HSE06@PBE gives defect stannite zinc thiogallate a calculated band gap of 3.1 eV. HSE gives InAlPSb [Pmm2] (+1.5% [010]/[100] shear strain) a calculated band gap of 0.7 eV. GGA-PBEsol gives Nb4CN3 [P-3m1] ([0001] axis strained uniaxially by +0.5%) a calculated band gap of 0.0 eV. HSEsol gives Sc3AlN4 [P4/mmm] ([110] axis strained uniaxially by +2.4%) a calculated band gap of 1.0 eV.